diamond cubic elemental silicon, interstitial calcium, charge +1, spin 1/2, about C3v symmetry, nucleus: Si with 4 Si at 2.34 to 2.49 Å and 1 Ca at 2.81 Å, 2.81 Å from the atom with the most spin, mean of 3 alike / HSE06 (remark: probably depends on the cell's size; the isotropic part lacks core polarization) / eigenvalue of A(²⁹Si) closest to zero 0.92 MHz / intermediate-magnitude principal value of the ²⁹Si hyperfine tensor 4.06 MHz / ²⁹Si A-tensor eigenvalue of greatest magnitude 4.40 MHz
T-phase (P42/nmc) HfO2 (110) film with 6 layers of metal ions and vacuum on both sides, Miller indices based on a 3.6 × 3.6 × 5.2 Å unit cell, each surface carrying 1 extra O in peroxide form per 26 Å² cell / one-shot HSE06 on r2SCAN+rVV10 orbitals and geometries (remark: this method missed its lab check; it may have no barrier to the lower form; only metastable; the k-mesh can miss a band edge) / ionisation energy I from bulk Ev (mean of top and bottom faces) 8.71 eV
Ca/Ta co-doped rocksalt AlN with 33.3% Ca and 16.7% Ta on the cation sites, zero external stress, random alloy modelled by one Al24Ca16Ta8N48 SQS / r2SCAN+rVV10 (remark: this method missed its lab check) / E − Ewz 53.8 meV per formula unit
single Fe atom on freestanding 1T-PtS2 monolayer with two S vacancies at nearest sites on opposite faces / RPBE on r2SCAN+rVV10 geometries (remark: the same calculation in r2SCAN+rVV10 missed its lab check; the empty opening is metastable) / saddle-point energy for permeation relative to the free atom -2.76 eV / energy difference between the penetration transition state and an adatom on the pristine sheet, positive if the transition state is higher -1.10 eV
rhombohedral germanium monotelluride, iridium incorporated on the germanium sublattice / r2SCAN+rVV10 with HSE06 band edges (remark: this method missed its lab check on levels) / zero-phonon line (ZPL) for electron capture at q = -2 0.49 eV / Franck–Condon relaxation energy on electron trapping by the -2 charge state 0.29 eV
amorphous InGaZnO4 quenched at 3 K/ps, O atom (bonded to 1 In, 1 Ga and 1 Zn; 2.83 Å from the defect) at an O vacancy (charge +2; the missing O was bonded to 3 In; nearest metals In at 2.2 Å, In at 2.3 Å, In at 2.4 Å, Zn at 2.8 Å and Ga at 3.4 Å) / r2SCAN (remark: not checked against measurements; a learned potential made the glass; includes a lasting rearrangement of the glass; without the cell's charged background, about 0.2 eV higher per unit of positive charge; with the core hole its sign may differ) / O 1s XPS binding energy shift (initial-state approximation) referenced to the mean of all O sites in the defect-free film 0.17 eV / O 1s BE shift (initial state only, same atom, defective minus pristine) 0.57 eV
the gas-phase reaction SnF2(OH)2 → SnF(OH)2 + F / a collision-limit estimate on r2SCAN-D4//PBE0-D3(BJ) (remark: not checked against measurements) / log10 k∞ (s⁻¹), upper bound, 200 °C -32.6 / log10 k∞ (s⁻¹), upper bound, 300 °C -24.0 / log10 k∞ (s⁻¹), upper bound, 400 °C -17.9
defect-free Si-O bonding site near the interface of an a-SiO2 film on a-InGaZnO4 (model 2), 2.1 Å into the amorphous SiO2 from interface 1, total charge 0, reaction: Si-O + H2O → Si-OH + H-O / r2SCAN+rVV10 + transition-state theory with a kT/h prefactor (remark: one path at one site in one model; may include a change elsewhere in the stack; not checked against measurements) / log10 of the forward rate constant (s⁻¹) from the ZPE-corrected barrier at 125 °C -8.1 / log10 of the forward rate constant (s⁻¹) from the ZPE-corrected barrier at 400 °C 0.7 / base-10 logarithm of the reverse rate constant (s⁻¹) including zero-point energy at 125 °C -1.4 / base-10 logarithm of the reverse rate constant (s⁻¹) including zero-point energy at 400 °C 4.7
amorphous Si3N4 with 4.3 NH2 and 4.3 NH per nm², full inhibitor layer of ethanol (bound by EtOH → C2H5O* + H*, opening a bond of the surface), 1.16 nm² cell, 1.7 molecules per nm² / optB88-vdW//r2SCAN+rVV10 (remark: r2SCAN+rVV10 missed its lab check on layers' densities and losses; one more molecule would fit; one patch of a glass that a learned potential made; sensitive to the site; the slab has a lower form; this layer may not form) / average energy change of the reaction per molecule -1.67 eV / ΔE for re-adding the most weakly bound molecule to the layer -1.64 eV
gaseous SiH3(iPr-amd), name: (N,N'-diisopropylacetamidinato)silane / B2GP-PLYP-D3(BJ)//ωB97X-D3(BJ) (remark: not checked against measurements; the ion is at best metastable) / first VDE of the corresponding monoanion 0.60 eV
tetragonal perovskite lead titanium oxide, germanium incorporated on the lead sublattice / r2SCAN with HSE06 band edges (remark: a charge may not be stable) / zero-phonon line (ZPL) for electron capture at q = +1 2.11 eV / Franck–Condon relaxation energy on electron trapping by the +1 charge state 1.27 eV / mean phonon energy ħω for electron capture at q = +1 55 meV / S (Huang–Rhys, lower bound) for e⁻ capture at q = +1 23.0 / classical ΔEb for nonradiative electron capture at charge +1 0.14 eV / PL FWHM (300 K, electron capture, initial charge +1) 0.70 eV
the gas-phase dissociation TaCl3(OH)⁺ → TaCl3 + OH⁺ / ωB97M-V//ωB97X-D3(BJ) (remark: not checked against measurements; a ground state's spin is unsure; spin-contaminated) / dissociation energy at 0 K 11.00 eV